Crystal  Symmetry  Theory  Remark  ΔEf [eV atom⁻¹]
HfSi5CGe5  P3m1, no. 156  DFT-HSE06  doubtful: it includes the strain energy of another functional's geometry  0.3